Computed values

With r²SCAN+rVV10, we obtain for hexagonal EuTl3 [P63/mmc] a B0 of 41 GPa.
With a search for hops corrected in HSE06 (with a learned potential, which alone relaxed some or all structures), we obtain for Sr2FePdO6 [R-3] (remark: here with no correction for the supercell's size) a HSE06 migration energy for vacancy-mediated O diffusion along the most favorable pathway of 0.94 eV.
Calculations on the (010) surface of InI [Cmcm] with the study of adsorption in HSE06+D4 (starting from r²SCAN+rVV10's structures) yield a HSE06-D4 adsorption energy of CO of -0.114 eV.
Calculations on tetragonal Ag2ZnGeTe4 [I-4] with HSE yield a calculated E_gap of 0.88 eV.
Calculations on orthorhombic CaPdSb [Pnma] with r²SCAN yield a volume per atom of 22.6 Å³ per atom.
With r²SCAN, we obtain for Sc2MgSi2 [P4/mbm] a shear modulus of elasticity of 71 GPa and a Young modulus of 169 GPa.
Calculations on AgCu3Ga4Se8 [P1] with r²SCAN yield a r2SCAN-calculated ε_inf of 9.19.
With r²SCAN, we obtain for monoclinic Mg3Nb2O8 [C2/m] a magnetic moment per atom of 0.00 μ_B/atom.
With r²SCAN, we obtain for cubic Rb2Ca2(SO4)3 [P213] an energy of the self-trapped hole level above the valence band maximum of 2.87 eV and a self-trapped hole (STH) binding energy of 1.201 eV.
Calculations on monoclinic Na6LiBa2 [C2/m] with r²SCAN+rVV10 yield a shear modulus of elasticity of 4 GPa and a Young modulus of 10 GPa.
Calculations on the (001) surface plane of tetragonal Zr4PtGa [P4/mcc] with r²SCAN yield a surface energy σ of 1.87 J m⁻².
Calculations on the (02-27) surface plane of rhombohedral Ba3Y4O9 [R32] with r²SCAN+rVV10 yield a surface energy σ of 1.09 J m⁻².
With band alignment in G0W0 (on r²SCAN's bands), we obtain for the (310) surface of K2Pb2O3 [I213] (remark: from the mean of two faces 0.3 eV apart; about 1.1 eV more on a face of like energy) a G0W0 ionization potential of 3.98 eV and an EA (G0W0, most stable surface) of 1.07 eV.
With r²SCAN, we obtain for the (01-1) surface of Mg8Hg3ReS12 [P1] a surface energy σ of 0.53 J m⁻².
With HSE06+D3, we obtain for a neutral S vacancy in monoclinic ZrS3 [P21/m] a M_tot(with vacancy) − M_tot(pristine) of 0.00 μB.
Calculations on the (010) surface of YMoN3 [C2/c] with HSE06, as a correction to r²SCAN (remark: about 0.4 eV less on a face of like energy) yield an electron affinity χ calculated with HSE06 of 3.63 eV and an IP (HSE06, most stable facet) of 6.64 eV.
Calculations on orthorhombic SrCu2GeSe4 [Ama2] with r²SCAN yield a r2SCAN-calculated ε_inf of 8.22.
Calculations on Ba6HfO8 [Fm-3m] with r²SCAN yield a volume per atom of 20.8 Å³ per atom.
With HSE, we obtain for Cu2AlBSe4 [I-4] a calculated E_gap of 2.65 eV.
With HSE, we obtain for monoclinic KNaTiO3 [C2/c] a volume per atom of 14.4 Å³ per atom.
With r²SCAN+U, we obtain for RbCuO2 [Cmcm] a magnetic moment per atom of 0.00 μ_B/atom.
Calculations on He in an interstitial position in monoclinic Ca3NiSn3 [C2/m] with r²SCAN yield a binding energy for single-He insertion of -0.80 eV, an excess volume of the cell with one added He atom over the pristine cell of 5.1 Å³ and a change in total cell magnetisation on addition of one helium atom of 0.00 μB.
With r²SCAN, we obtain for the (113) surface plane of tetragonal Mn2FeAl3 [P4/mmm] (remark: on (113), N next to Al and Mn, H to Al and Fe) a r²SCAN co-adsorption energy of adjacent NH3 fragments of -1.80 eV.
With r²SCAN+rVV10, we obtain for cubic ZrW2O8 [P213] a CBM effective mass of 3.16 m₀.
Calculations on Se in an interstitial position in orthorhombic YAl2N3 [Cmc21] with r²SCAN, against HSE06's band edges yield a donor ionization energy of 2.28 eV, an acceptor level above the VBM of 3.17 eV and a deepest defect transition level, from the nearer of the VBM and CBM of 1.11 eV.
Calculations on monoclinic Ag2HgSiTe3S [Cm] with r²SCAN+rVV10 yield an enthalpy of formation of -0.17 eV atom⁻¹.
With r²SCAN, we obtain for monoclinic Ta4Sn [C2/m] an elongation of the equilibrium crystal habit of 1.09, an equilibrium crystal shape (ECS) flatness of 1.087, a percentage of total facet area from the dominant form in the equilibrium morphology of 24 %, a weighted surface energy of the Wulff shape of 1.97 J m⁻², a 5 nm particle formation energy of 0.330 eV atom⁻¹ and a Wulff shape sphericity Ψ of 0.94.
Measurements on Be4TeO7 (F-43m) find a density of 4.2 g/cm³ (cubic, powder, measured density). With HSE, we obtain for cubic Be4TeO7 [F-43m] a calculated Eg (direct) of 3.67 eV, a calculated band gap in the presence of spin-orbit coupling of 3.68 eV, a mass density of 4.23 g/cm3 and a formation energy with respect to competing phases of -71 meV/atom.
With r²SCAN, we obtain for orthorhombic Ca3Co2Sn7 [Cmmm] (remark: another defect is cheaper) a ΔE for the lowest-energy site swap of two unlike atoms of 1.51 eV.
With G₀W₀@r²SCAN, with the vacuum from r²SCAN, we obtain for the (010) surface of Na2Te4O9 [P-1] an electron affinity from one-shot GW of 2.46 eV and an ionisation potential of the most stable crystal face from one-shot GW of 7.45 eV.
With RPBE, we obtain for the (110) surface plane of tetragonal HfNb4Sb4 [I4/m] a ΔE_O (RPBE) of -0.733 eV.
Calculations on KPd2Sn [R-3m] with r²SCAN yield a mass density of 5.75 g/cm3, a formation energy with respect to competing phases of 28 meV/atom, an E_coh of 3.47 eV atom⁻¹ and a DOS at the Fermi level of 0.37 per eV per atom.